rhombohedral MgSc4AgZn2 [R-3m, rhombohedral], (11-20) facet, 4.8 Å film by HSEsol (remark: doubtful: it includes the strain energy of another functional's geometry) → surface energy σ 1.38 J m⁻²
orthorhombic In3Al2N2P3 [Imm2, orthorhombic] by GGA-PBEsol → polycrystalline shear wave velocity 3.072 km s⁻¹, elastic-constant Debye temperature T_D 384.3 K
orthorhombic dimagnesium silicate (Mg2SiO4) [Fddd, orthorhombic], (010) facet, 9.3 Å film by GGA-PBEsol → surface energy σ 0.86 J m⁻²
tetragonal CsMg2Cd2As3 [P4mm, tetragonal], neutral vacant Cd site (Va_Cd), 32-atom cell by HSE → calculated largest energy gap near the Fermi level 1.474 eV, calculated HOMO-LUMO gap 0.000 eV
rhombohedral ordered Hg0.5Mg0.5Se0.5Te0.5 [R3m, rhombohedral] by WC → calculated HOMO-LUMO gap 0.000 eV
ZrTiSi2 [Pmn21], (100) surface, 7.4 Å film by GGA-PBEsol → DOS near E_F (about ±0.2 eV) 0.621 states/eV per atom
In5GaAs2Sb4 [P1] by r²SCAN → a-axis lattice constant 6.336 Å, b-axis length 7.769 Å, length of lattice vector c 8.939 Å
tetragonal ordered CdS0.75Se0.25 [P-4m2, tetragonal], neutral vacant S site (Va_S) (site 2 of 2), 32-atom cell by GW (G0W0@r2SCAN) → calculated largest energy gap near the Fermi level 2.122 eV, calculated HOMO-LUMO gap 2.122 eV
Ca3SeC3 [P-6m2], (11-20) surface, 8.1 Å film by TASK → IP 2.88 eV
tetragonal Pd2Ni [I4/mmm, tetragonal], neutral vacant Pd site (Va_Pd), 27-atom cell, Pd-rich by GGA-PBEsol → formation energy 1.71 eV
ordered InTe0.5Se0.5, neutral vacant In site (Va_In) (next to 1 In and 3 Te) in a sheet, 36-atom cell by r²SCAN (remark: doubtful) → electron work function 5.87 eV
K2AuBi [Cmcm], Si substituting for Bi, 1 in 8 by GGA-PBEsol → total magnetic moment per cell 1 μ_B, largest on-site spin moment 0.177 μ_B
Co4PtAl5 [P4/mmm], (110) surface, 4.0 Å film by r²SCAN (remark: doubtful) → electron work function 4.67 eV
tetragonal Ag4Cu [I4/m, tetragonal], (101) facet, 10.0 Å film by HSE12 → electron work function 3.83 eV
triclinic scandium sesquitelluride (Sc2Te3) [P-1, triclinic], Bi on the Te site (Bi_Te) (4-fold site), 1 in 18 by MACE-MPA-0 (machine-learned potential) → substitution energy 1.81 eV
Fe3Co3Ni4 [P3m1], Zn substituting for Co (next to 6 Co, 3 Fe and 3 Ni), 11.1% Zn by r²SCAN → a-axis lattice constant 2.491 Å, length of lattice vector c 20.53 Å, mean dopant–neighbour distance over the 12 closest atoms 2.517 Å, ΔV_atom/V_atom 0.863 %